A C–Ti defect pair (C_O–Ti_Hf) in HfO2 (Pca2_1) (charge +1, spin 1/2, on the O site with 3 Hf at a mean 2.10 Å, about C1 symmetry, nucleus: Hf with 7 O at 2.04 to 2.42 Å, 3.23 Å from the atom with the most spin) was studied in HSE06 (remark: hardly checked against measurements for such a metal; this charge is never the stable one; the electron may be partly the host's own; the isotropic part lacks core polarization), where its ¹⁷⁷Hf isotropic hyperfine parameter a_iso equals 24.4 MHz and its ¹⁷⁷Hf anisotropic hyperfine parameter b (A∥ = a + 2b) equals 1.42 MHz.